GaAs (F-43m), P on As's site at the As core of the 90° Shockley partial, Burgers vector 1/6⟨112⟩, line along ⟨110⟩, glide plane (111), core structure: glide set, with the double-period reconstruction, one defect per 16.0 Å of line / HSE06 on r2SCAN geometries (remark: the same calculation in r2SCAN missed its lab check in Si) / binding energy to the dislocation (positive if they attract, Fermi level 0.25 eV above the valence band): 0.15 eV / binding energy to the dislocation (positive if they attract, Fermi level 1.11 eV above the valence band): 0.60 eV
SiC (P63mc), P on the Si sublattice at the C-terminated core of the Frank partial dislocation of vacancy character, 4H, 1/4[0001] Burgers vector, ⟨11-20⟩ line, (0001) fault, lowest core configuration found, one defect per 12.3 Å of dislocation line / HSE06 on r2SCAN geometries (remark: the same calculation in r2SCAN missed its lab check in Si) / binding energy to the dislocation (positive if they attract, Fermi level 0.74 eV above the valence band): 0.62 eV / binding energy to the dislocation (positive if they attract, Fermi level 2.27 eV above the valence band): 0.62 eV
Si (Fd-3m), interstitial calcium atom at the Frank partial dislocation bounding an extrinsic stacking fault, Burgers vector 1/3⟨111⟩, line along ⟨110⟩, fault plane (111), core structure: 5/7 ring, with every atom fourfold, one defect per 15.4 Å of line / HSE06 on r2SCAN geometries (remark: the same calculation in r2SCAN missed its lab check) / binding energy to the dislocation (positive if they attract, Fermi level 0.19 eV above the valence band): 1.89 eV / binding energy to the dislocation (positive if they attract, Fermi level 0.8 eV above the valence band): 2.11 eV